First-principles data

## barium disilicide in C2/m, Ge$_\text{Si}$ (site 2 of 2), 1 out of 16
DFT (r2SCAN) results
energy of substitution: -0.2 eV

## manganese carbodiimide in R$\bar{3}$m, Ge$_\text{N}$, 1 out of 16
r2SCAN+rVV10 results
energy of substitution: 5.0 eV

## L12 trinickel silicide, Ru$_\text{Ni}$, 1 out of 24
DFT (PBEsol) results
energy of substitution: 1.1 eV

## V2MoSi in P42/mmc, Hf substituting for V, 1 in 16
r2SCAN+rVV10 results
energy of substitution: 1.0 eV

## YRuAl$_{11}$ in C2/m, Sr$_\text{Y}$, 1 out of 4
PET-MAD-S 1.6 (machine-learned potential) results
energy of substitution: 0.7 eV

## Mg$_{2}$YAu$_{2}$ in I4/mmm, Ag$_\text{Au}$, 1 out of 10
optB88-vdW results
remark: doubtful: the cell isn't fully relaxed
energy of substitution: 1.1 eV

## NiPtFe2N in P4/mmm, Pd_Ni, sublattice concentration 1/6
DFT (r2SCAN) results
energy of substitution: 0.8 eV

## In$_{2}$AlN$_{2}$P in Pm, Se$_\text{P}$ (next to 4 In), 1 out of 4
hybrid DFT (HSE06) results
energy of substitution: 0.1 eV

## BaRh3Ge2 in Imma, As substituting for Ge, 1 in 12
hybrid DFT (HSE06) results
energy of substitution: -0.3 eV

## Ga2AlP2As in P3m1, Sn substituting for P (site 3 of 4), 1 in 12
SG4 results
energy of substitution: 1.9 eV

## Ba2NbIrO6 in Fm-3m, La substituting for Ba, 1 in 6
DFT (PBEsol) results
energy of substitution: 0.4 eV

## LaPd$_{2}$SbP in Cmme, Li$_\text{Pd}$ (5-fold site), 1 out of 12
DFT (PBEsol) results
energy of substitution: 0.8 eV